| crystal | case | theory | remark | result |
|---|---|---|---|---|
| hydroxylated m-HfO₂(-111) surface (OH coverage: 2.3 nm⁻² terminal, 2.3 nm⁻² bridging) | band of the bend of OH bonded to two Hf (the lower in wavenumber of 2 such; one mode per cell) at the reacting site before the step O-H* + AlMe3 → O-AlMe2* + CH4, 1.3 nm² cell | r2SCAN+rVV10 | not checked against measurements | infrared intensity I⊥ (per cell, field perpendicular to the surface plane) 35 km/mol |
| SiO₂(101) (α-cristobalite, 4.9 single silanols/nm²) | reaction Zn-O-H* + TiCl4 → Zn-O-TiCl3* + HCl (next cycle's ligand exchange; following O-H* + ZnMe2 → O-ZnMe* + CH4 and then O-ZnMe* + H2O → O-Zn(OH)* + CH4; the grafted Zn is bonded to one O and one OH of the surface), 1.63 nm² cell | RPBE//r2SCAN+rVV10 | r2SCAN+rVV10 missed its lab check on barriers; other bonds change too | activation energy measured from the first image of the path 1.19 eV; relative energy of the TS (separated reactants = 0) 0.54 eV; reverse barrier from the adsorbed products 0.35 eV; overall Ea (max. rise from any state to a later state, incl. desorption) 1.19 eV |